{"compound": "interstitial H near the interface of Al2O3 on In-terminated InP(001)", "system": "4.4 Å into the amorphous Al2O3 from interface 1, the upper cation-terminated (001) face of InP against Al2O3, bonded to 1 O at charge +1, bonded to 2 Al at charge -1", "method": "HSE06", "remark": "one site in one model", "net spin moment (charge state 0) [μB]": 1, "intrinsic atomic orbital (IAO) charge of the H atom (charge state 0) [e]": 0.05, "largest Hirshfeld spin of one atom, on H (charge state 0) [μB]": 0.75}